Compound  Symmetry  System  measured  Method  Result
Sr4MgZn3Ge4  C2/c  -  -  PBEsol  ΔH_f -0.52 eV/atom
L10 CoNi  P4/mmm  started as P4/mmm  CoNi (Fm-3m): ordered moment = 1.8 μB (for Co, neutron diffraction)  MS1  electronic DOS in a window of about ±0.2 eV centered on the Fermi energy 0.673 states/eV per atom; mean Fermi velocity ⟨v_F⟩ 4.503 10⁵ m/s; spin polarisation near the Fermi level -57.37 %; maximum atom-resolved spin moment 1.893 Bohr magnetons
In3AlAs2Sb2  Amm2  with the lattice vectors of In3AlP2Sb2  -  HSE06  theoretical E_g^dir 0.659 eV
Pb4SSe2Te  C2/m  -  -  GFN1-xTB (tight binding)  average volume per atom 26.0 A^3/atom